Simulation summary

- cubic LaPt4Bi12 (Im-3): r²SCAN+rVV10 density of states at the Fermi level 0.58 per eV per atom